r²SCAN run on antiperovskite Mg3SbN finished: volume = 16.4 Å³/atom
r²SCAN run on fluorite-type niobium dihydride in Fm-3m finished: shear modulus = 83 GPa, Young's modulus = 216 GPa
r²SCAN run on tricadmium silicate in P4/nmm, (110) surface plane finished: surface energy = 1.11 J/m2
HSE run on LaBa2SbO6 in R-3 finished: theoretical least direct gap = 6.00 eV, density = 6.54 g/cm³, energy above competing phases = -58 meV/atom
r²SCAN run on Zr4CuGe in I422 (remark: the crystal is unstable) finished: energy given off on taking up H2 = 1.97 eV per molecule
r²SCAN run on Cs2SiS3 in C2/m finished: theoretical band gap = 3.41 eV
HSE run on ilmenite-type MgSnO3 in R-3 finished: Young's modulus in HSE06 = 214 GPa, shear modulus = 84 GPa, bulk modulus = 160 GPa, shear modulus of the softest plane and direction = 65.8 GPa, share of the volume's shrinking that falls along the least compressible direction = 27.2 %
diffusion Monte Carlo on cohesion (with LDA's fixed nodes) run on CaLiP in Pnma finished: cohesive energy by diffusion Monte Carlo = 3.45 eV per atom